Calculated properties

compound & space group & method & calculated bandgap [eV] \\
\hline
Ba2CrNbO6 & Fm-3m & DFT-PBE & 0.91 \\
rhombohedral Tl2AgGaF6 & R3 & DFT-HSE06 & 4.38 \\
Ag$_{5}$BiS$_{4}$ & Cmc2$_{1}$ & DFT-HSE06 & 1.32 \\
Cu$_{7}$Sn$_{3}$S$_{10}$ & C2 & DFT-PBE & 0.00 \\
KLuPtHfO$_{6}$ & R3 & DFT-HSE06 & 3.60 \\
Li$_{3}$BN$_{2}$ & C2/m & r2SCANh & 4.32 \\
Rb$_{8}$(O$_{2}$)Br$_{6}$ & I4/mmm & DFT-HSE06 & 3.05 \\
MgCrNb$_{2}$O$_{6}$ & R3 & DFT-r2SCAN & 0.21 \\